Calculated properties

## gas-phase ligand exchange Nb((CH3)3CN)(N(CH3)2)3 + SiH2I2 → Nb((CH3)3CN)(N(CH3)2)2I + SiH2IN(CH3)2
transition-state theory with Eckart tunneling on r2SCAN-D4//ωB97X-D3(BJ) results
remark: not checked against measurements; overstated, as the saddle lies below the reactants
log₁₀ of the second-order rate constant (cm³ molecule⁻¹ s⁻¹) in the infinite-pressure limit at 100 °C: -13.0
log₁₀ of the second-order rate constant (cm³ molecule⁻¹ s⁻¹) in the infinite-pressure limit at 200 °C: -13.9
log₁₀ of the second-order rate constant (cm³ molecule⁻¹ s⁻¹) in the infinite-pressure limit at 300 °C: -14.4
log₁₀ of the second-order rate constant (cm³ molecule⁻¹ s⁻¹) in the infinite-pressure limit at 400 °C: -14.8

## gas-phase dissociation SbMe2(tBu)⁺ → SbMe2 + tBu⁺
ωB97M-V//ωB97X-D3(BJ) results
remark: not checked against measurements
fragmentation energy at 0 K: 1.21 eV

## Mo((CH3)3CN)2(N(CH3)2)2* → Mo((CH3)3CN)2(N(CH3)2)* + N(CH3)2* on Mo(110) at an Al precoverage of 14.3 nm⁻², in-plane cell area 1.75 nm²
rev-vdW-DF2 results
remark: this method missed its lab check on clean surfaces' barriers
forward barrier Ea,fwd, referenced to the adsorbed reactant: 0.21 eV
transition-state energy relative to the gas-phase reactant: -1.86 eV
change in transition-state energy from the clean surface, with both energies relative to the gas: 2.10 eV

## gallium zinc oxide (amorphous, 5 Ga per 1 Zn), Ga atom (bonded to 4 O; 2.97 Å from the defect) at interstitial H (charge -1; as H on metal; nearest metals Ga at 1.6 Å, Zn at 1.9 Å, Ga at 3.0 Å, Ga at 3.2 Å and Ga at 3.2 Å)
HSE06 on r2SCAN geometries results
remark: such values missed their lab check; a learned potential made the glass; usually not the lowest form at this charge
⁷¹Ga quadrupolar coupling constant C_Q: -12.0 MHz

## single Co adatom on Ru(0001) with 0.25 ML Cr substituted into the top layer
RPBE results
remark: the same calculation in r2SCAN+rVV10 missed its lab check on metal adatoms; the added element's arrangement is assumed
ΔE_ads from the free atom (negative = exothermic): -3.671 eV

## HfSiO4 (amorphous), reaction Si-O + CH3OH → Si-OCH3 + H-O of one molecule with one Si-O bond, at one 1.6 Å bond picked for a low transition state, with the attacked Si bonded to 4 O, and the leaving O to 1 Si and 1 Hf at an angle of 151° to the bond, before the molecule comes
r2SCAN+rVV10 results
remark: a learned potential made the glass
partial charge of the attacked silicon from Bader analysis: 3.23 e
atoms-in-molecules (AIM) net charge of the leaving oxygen: -1.48 e

## Cu (copper) (Fm-3m, #225), (100) cleavage through a layer of interstitial B, 3.92 B atoms/nm² (1 per 4 primitive surface cells), charge-neutral supercell, cleaved between atomic layers 1.79 Å apart, B on the relaxed cleavage surface
r²SCAN results
net Bader charge of boron: -0.18 e
shortest B-Cu interatomic distance: 1.926 Å
signed perpendicular distance Δz of B above the outermost atom of the host: 0.42 Å

## monoclinic zirconium(IV) oxide (P2_1/c, #14), silver-on-zirconium substitution (Ag(Zr)), overall spin moment 0 μB when the defect charge is +1, 1 μB when it is 0
HISS results
remark: the same atoms are lower as another defect; the spin is unsure; one charge is never the lowest (negative U); one vibration describes it poorly; such values missed their lab check
1D effective phonon energy ħΩ, charge +1, +1/0 CCD: 95 meV
mean number of phonons emitted (Huang–Rhys factor) on relaxing in charge state 0 from the charge +1 geometry: 37
1D effective phonon energy ħΩ, charge 0, +1/0 CCD: 32 meV

## indium gallium oxide (amorphous, 2 In per 1 Ga), O atom (neighbours Ga at 2.00 Å (which has 4 O), Ga at 2.01 Å (6 O), In at 2.18 Å (5 O), In at 2.22 Å (5 O); 2.34 Å from the defect) at interstitial H (charge -1; as H on metal; nearest metals Ga at 1.8 Å, In at 1.9 Å, Ga at 2.5 Å, Ga at 2.9 Å and Ga at 3.1 Å)
LAK on r2SCAN geometries results
remark: such values missed their lab check; a learned potential made the glass; usually not the lowest form at this charge
¹⁷O C_Q: 1.89 MHz
asymmetry ηQ of the quadrupole coupling tensor: 0.48

## zinc-blende carborundum, gold-on-silicon substitution (Au(Si)), overall spin moment 1 μB when the defect charge is +2, 2 μB when it is +1
DD-r2SCAN results
remark: such values missed their lab check
reorganization energy in charge state +2, from the optimized geometry of charge state +1: 0.20 eV
mean number of phonons emitted (Huang–Rhys factor) on relaxing in charge state +2 from the charge +1 geometry: 3.2
1D effective phonon energy ħΩ, charge +2, +2/+1 CCD: 49 meV
reorganization energy in charge state +1, from the optimized geometry of charge state +2: 0.22 eV
mean number of phonons emitted (Huang–Rhys factor) on relaxing in charge state +1 from the charge +2 geometry: 3.3
1D effective phonon energy ħΩ, charge +1, +2/+1 CCD: 52 meV

## ordered Mg0.5Zn0.5O (Pmc2_1, #26), rhenium-on-magnesium substitution (Re(Mg)), ordered alloy, chemical potentials referenced to the elemental phases
HSE results
remark: a hybrid suits this metal reservoir poorly; not checked against measurements
formation energy with the Fermi level at midgap: 5.00 eV
lowest-formation-energy charge state at midgap: 3 e
formation energy in the +4 charge state with the Fermi level at the valence band maximum: -1.49 eV
formation energy in the +3 charge state with the Fermi level at the valence band maximum: -0.80 eV
formation energy in the +2 charge state with the Fermi level at the valence band maximum: 1.25 eV
formation energy in the +1 charge state with the Fermi level at the valence band maximum: 4.42 eV

## an N vacancy with added F near the interface of Si3N4 on Si(001), 0.3 Å into the amorphous Si3N4 from interface 1
HSE results
remark: one site in one model; shallow levels aren't counted; the defect moves or rebonds away from this site; includes a wider rearrangement of the stack; its depth differs with its charge
thermodynamically stable charge state with the Fermi level at the Si valence band maximum: 2 e
stable charge state at the Si CBM: 0.00 e

## RuTi (Pm-3m, #221), rhodium-on-titanium substitution (Rh(Ti))
RPBE on r2SCAN geometries results
remark: not checked against measurements
solution energy of Rh relative to bulk Rh and bulk Ti: 2.39 eV

## the reaction SiO* → O* + Si* on Si-terminated Mo3Si(110) precovered with 11.8 O per nm², 1.35 nm² cell
harmonic transition-state theory on rev-vdW-DF2 results
remark: this method missed its lab check on clean surfaces' barriers; the surface itself rearranges; the layer rearranges into a higher form than its reference, and a lower one may exist; the layer has a lower arrangement that the search missed; the barrier may be too high, as the path starts above the reactants' lowest state; the saddle has no imaginary mode on a rigid slab
log10 of the forward rate coefficient in s⁻¹ at 200 °C: -0.7
log10 of the forward rate coefficient in s⁻¹ at 300 °C: 1.7
log10 of the forward rate coefficient in s⁻¹ at 400 °C: 3.3

## TaN (tantalum(III) nitride) (Fm-3m, #225)
RPBE on rescaled r2SCAN geometries results
remark: not checked against measurements
bulk Sharvin conductance per unit area in the [110] direction at room temperature: 1.62 ×10¹⁵ S/m²

## Si0.5Ge0.5(100)-(2×1), with one H on each dimer atom, then modified (added O: 6.5 per nm²), recoil ejection of SiH from the surface, kick along the outward normal to the group SiH as a whole, which has 3 Si-O bonds to the surface and whose Si lies 1.21 Å below the highest atom, 1.22 nm² cell at 0 K
r²SCAN results
mean d_Si-O to the surface prior to the kick: 1.63 Å
length of the group's internal Si-H bond before the kick: 1.47 Å
pre-recoil total Bader charge of the fragment: 2.43 e
mean Bader charge on the bonded O neighbors before the kick: -1.57 e

## cubic yttrium sesquioxide, hafnium-on-yttrium substitution (Hf(Y)), charge 0, spin 1/2, on the Y site with 6 O at a mean 2.28 Å, about C1 symmetry, nucleus: O with 4 Y at 2.22 to 2.29 Å, 2.24 Å from the atom with the most spin
r2SCAN on HSE06 geometries results
¹⁷O NQCC: -0.91 MHz
Voronoi atomic spin population ρ: 0.065 electrons

## GeO2-covered Ge(001), Ge atom (bonded to 4 O at 1.75 to 1.78 Å; 4.8 Å into the amorphous GeO2 from the interface) in a stack
HSE results
remark: one small model of the interface
ground-state intrinsic atomic orbital charge q_IAO of Ge: 1.65 e

## a-InGaZnO (In:Ga:Zn = 4:1:1), O atom (neighbours Ga at 1.87 Å (which has 4 O), Ga at 1.98 Å (4 O), Zn at 2.05 Å (3 O), In at 2.18 Å (5 O); 2.54 Å from the defect) at an O vacancy (charge 0; the missing O was bonded to 2 In, 1 Ga and 1 Zn; nearest metals Zn at 1.7 Å, Ga at 1.7 Å, In at 2.4 Å, In at 2.4 Å and Ga at 3.3 Å)
HSE06 on r2SCAN geometries results
remark: such values missed their lab check; a learned potential made the glass
¹⁷O C_Q: 2.28 MHz
asymmetry ηQ of the quadrupole coupling tensor: 0.56

## a 2-atom Ru cluster on α-cristobalite SiO2(101) with 4.9 Cl per nm², lowest heaped or upright form
r2SCAN+rVV10 results
shortest Ru-Ru internuclear distance in the cluster: 2.10 Å
d_min to surface Cl: 2.79 Å
overall charge state of the cluster from Bader charge analysis: 0.05 e
net Hirshfeld spin moment of the cluster: 4.0 μ_B
cluster/support interaction energy with the isolated cluster kept at its adsorbed geometry (positive for attraction): 0.48 eV

## fully passivated Si(100)-2×1 with one NH2 on each dimer atom along one side of the row and one H on each along the other, band of the antisymmetric deformation of CH3 bonded to C (mixed with the antisymmetric deformation of CH3 bonded to N; scissor of CH2 bonded to C and N; 7 modes per cell) at the reacting site after the step N-H* + Hf(NEtMe)4 → N-Hf(NEtMe)3* + HNEtMe, in-plane cell area of 1.2 nm²
GGA-PBEsol results
remark: not checked against measurements; the product may have lower forms
per-cell infrared absorption intensity for light polarized normal to the surface: 9.8 km/mol

## adsorbate-free MgO(100), one impact of a neutral 25 eV Ar atom, along the surface normal, aimed 0.1 Å off the outermost atom (O), line of flight 0.09 Å from O at the top and 0.10 Å from Mg 2.1 Å down from the top, substrate at 0 K, depths positive below the host's highest atom, negative above
r2SCAN molecular dynamics results
remark: one trajectory, not a mean
depth of the projectile at t = 59.8 fs: -0.98 Å
depth of the projectile at t = 81.1 fs: -1.62 Å
depth of the projectile at t = 98.6 fs: -2.22 Å
depth of the projectile at t = 116.4 fs: -2.87 Å
depth of the projectile at t = 131.4 fs: -3.46 Å
depth of the projectile at t = 146.4 fs: -4.07 Å

## indium zinc oxide (amorphous, 1 In per 3 Zn), Zn atom (neighbours O at 1.97, 2.00 and 2.06 Å; H at 1.63 Å; nearest metal Zn at 2.89 Å; 1.63 Å from the defect) at an O vacancy with one H 3.4 Å away (charge -1; as H on metal; the missing O was bonded to 4 Zn; the metals nearest to the vacant site are In at 1.8 Å, Zn at 1.9 Å, Zn at 1.9 Å, Zn at 2.7 Å and Zn at 3.1 Å)
LAK on r2SCAN geometries results
remark: such values missed their lab check; a learned potential made the glass; it may ionize in a larger cell; metals trap two of the electrons, and in HSE06 such forms are almost never as stable as charge +1; the sign means little, as η is near 1
⁶⁷Zn quadrupolar coupling constant C_Q: -18.0 MHz
asymmetry ηQ of the quadrupole coupling tensor: 0.98

## anatase titanium(IV) oxide, vanadium-on-titanium substitution, charge 0, spin 1/2, about Cs symmetry, nucleus: O with 2 Ti at 1.91 to 1.97 Å and 1 V at 1.95 Å, 1.95 Å from the atom with the most spin, mean of 2 alike
r2SCAN on HSE06 geometries results
¹⁷O NQCC: -1.62 MHz
Voronoi atomic spin population ρ: 0.016 electrons

## gaseous SbCl2(SMe2), name: dichloro(dimethyl sulfide)antimony
ωB97M-V//ωB97X-D3(BJ) results
remark: not checked against measurements
adiabatic ionization potential: 6.34 eV

## gallium zinc oxide (amorphous, 1 Ga per 1 Zn), O atom (neighbours Ga at 1.87 Å (which has 4 O), Ga at 1.88 Å (2 O), Zn at 1.93 Å (4 O); 2.73 Å from the defect) at an O vacancy holding one H (charge -1; as H on metal; the missing O was bonded to 2 Ga and 2 Zn; nearest metals Ga at 1.1 Å, Ga at 1.7 Å, Zn at 2.3 Å, Zn at 2.4 Å and Zn at 3.5 Å)
r2SCAN ΔSCF results
remark: not checked against measurements; a learned potential made the glass; metals trap two of the electrons; without the cell's charged background, about 0.2 eV higher per unit of positive charge
O 1s core-level binding energy shift relative to the O average in the defect-free film: -0.13 eV

## hydroxyl-covered m-HfO2(-111) with terminal OH at 2.3/nm², bridging OH at 2.3/nm² and H2O at 2.3/nm², Cl atom (no bond to the surface; accepting 3 H bonds from O) of reacted SiCl4 (split into Cl3Si (on Hf and O) and Cl (with no bond to the surface)), adsorbate coverage of 0.76 per nm²
PBEsol ΔSCF on r2SCAN+rVV10 geometries results
remark: not checked against measurements; other products may be lower
chemical shift ΔEb of the chlorine 2p3/2 binding energy relative to chlorine bonded to silicon in SiCl4 vapour: -4.34 eV

## the reaction TiCpCl3* → TiCl3* + (Cp)* on Al-terminated γ-TiAl(110) precovered with 7.3 CH3 per nm², 1.37 nm² cell
harmonic transition-state theory on rev-vdW-DF2 results
remark: this method missed its lab check on clean surfaces' barriers; the surface itself rearranges; the layer rearranges into a lower form than its reference; the saddle has no imaginary mode on a rigid slab; the program warned about an electronic state; counts from the reactant's rearranged layer; a lower path may have been missed; DFT didn't follow the whole path; may be too fast, as any rise to the separated fragments isn't counted
log10 of the forward rate coefficient in s⁻¹ at 200 °C: -3.6
log10 of the forward rate coefficient in s⁻¹ at 300 °C: -0.6
log10 of the forward rate coefficient in s⁻¹ at 400 °C: 1.6

## gas-phase dissociative ionization e⁻ + Hf(MeCp)(NMe2)2 → Hf(MeCp)(NMe2) + NMe2⁺ (rearranged) + 2 e⁻
ωB97M-V//ωB97X-D3(BJ) results
remark: not checked against measurements; a ground state's spin is unsure; spin-contaminated
thermodynamic threshold energy at 0 K: 9.64 eV

## single Sn atom adsorbed on monolayer MoTe2
transition-state theory on rev-vdW-DF2 results
remark: the same calculation in r2SCAN+rVV10 missed its lab check on barriers; relaxed in another spin state, of nearly the same energy; assumes that the spin changes freely along the path; functionals disagree on its spin; the prefactor is assumed, and may be tenfold off; only a scale, as the barrier is under 3 kT
single-path hopping rate in the most favorable direction at 250 °C: 1.2e+12 s⁻¹
single-path hopping rate in the most favorable direction at 400 °C: 2.5e+12 s⁻¹

## gaseous HfCp2(NH2), name: amidobis(cyclopentadienyl)hafnium
binary-encounter-Bethe (BEB) theory on G0W0 levels//ωB97X-D3(BJ) results
remark: not checked against measurements
total cross section for ionization by electron impact at 8 eV: 0.963 Å²
total cross section for ionization by electron impact at 10 eV: 2.45 Å²
total cross section for ionization by electron impact at 12 eV: 4.61 Å²
total cross section for ionization by electron impact at 15 eV: 8.57 Å²
total cross section for ionization by electron impact at 20 eV: 15.5 Å²
total cross section for ionization by electron impact at 30 eV: 25.2 Å²

## HF attack on a Ge(OH)F2-OSiH3 cluster representing oxidized SiGe with Ge–O bond rupture in aqueous medium, explicit solvation by 3 further H2O, 1 mol dm⁻³ etchant, by an associative mechanism
ωB97M-V/SMD//B3LYP-D4 results
remark: this method missed its lab check
ΔEel(separated reactants → TS1, Ge–F formation + 2 H transfers): -38.5 kJ/mol
ΔE_elec of the first intermediate (adduct) vs. separated reactants: -84.1 kJ/mol
TS2 electronic energy relative to the reactant asymptote, Ge-O formation with H transfer: -59.5 kJ/mol
Eel(INT2, adduct) − Eel(separated reactants): -103.5 kJ/mol
E_rel of TS3 (2 H transfers, electronic energy, zero at isolated reactants): -73.1 kJ/mol
electronic energy of the adduct (third intermediate) referenced to the infinitely separated reactants: -85.1 kJ/mol